DFT results

When Br-covered Pd(111) at a coverage of 1.3 Br atoms/nm², starting from the clean surface (0.79 nm² surface cell) is calculated with r2SCAN+rVV10 (remark: its electronic state is in doubt; r2SCAN+rVV10's magnetism here may be an artefact; this method missed its lab check on level shifts), the work function is 5.26 eV and the work function shift with respect to the unmodified surface is 0.00 eV. We ran PBEsol on rescaled r2SCAN geometries on a freestanding nanowire (growth direction [001], diameter 1.27 nm) of tetragonal AlTi [P4/mmm, no. 123] (Miller indices of the 4-atom cell, 32 atoms per periodic unit, composition Al$_{16}$Ti$_{16}$) (remark: this method missed its lab check on elements' work functions) and found that its work function is 3.78 eV. When a freestanding 4.94-nm-thick (110)-oriented thin film of cubic W [Im-3m, no. 229] (22-layer slab) is calculated with RPBE on rescaled r2SCAN geometries (remark: this method missed its lab check on elements' work functions), the work function is 4.66 eV. We ran PBEsol on rescaled r2SCAN geometries on a freestanding 0.68-nm-thick (112)-oriented thin film of tetragonal NbAs [I4$_1$md, no. 109] (6 atomic layers thick, inequivalent surfaces, Nb-terminated top covered by an ordered nitrogen overlayer at 3.2 atoms nm⁻²) (remark: this method missed its lab check on elements' work functions) and found that its electron work function W, mean of the top and bottom sides is 4.72 eV. We ran RPBE on rescaled PBEsol geometries on a freestanding 0.49-nm-thick (110)-oriented thin film of cubic Ni [Fm-3m, no. 225] (4-layer slab) (remark: this method missed its lab check on elements' work functions) and found that its work function is 4.23 eV. When a freestanding 0.45-nm-thick (101)-oriented thin film of tetragonal HfAl$_3$ [I4/mmm, no. 139] (D0₂₂ structure, 5 atomic layers, Al-terminated on both faces with the cut 0.90 Å above the next Al layer) is calculated with r2SCAN meta-GGA (remark: this method missed its lab check on elements' work functions), the work function is 4.03 eV. We ran r2SCAN meta-GGA on a freestanding 1.39-nm-thick (0001)-oriented thin film of hexagonal Ti [P6$_3$/mmc, no. 194] (6-layer slab) (remark: this method missed its lab check on elements' work functions; magnetic here, unlike the bulk, perhaps spuriously) and found that its work function is 4.00 eV. When a free-standing 1.19 nm thick (111) film of Au [Fm-3m] (5 atomic layers, with 6.8 O atoms/nm² adsorbed in an ordered layer on the top face) is calculated with PBEsol on rescaled r2SCAN geometries (remark: this method missed its lab check on elements' work functions; partly reconstructed from the ideal cut), the electron work function W, mean of the top and bottom sides is 5.64 eV.